Task: estimate the DFT-PBEsol result for La2RhAuC (space group P4/mmm).
Answer: volume 21.4 Å³/atom

Task: estimate the optB88-vdW result for MoS$_4$Sn (space group Pm) (remark: without LO-TO splitting).
Answer: top optical phonon 362 cm-1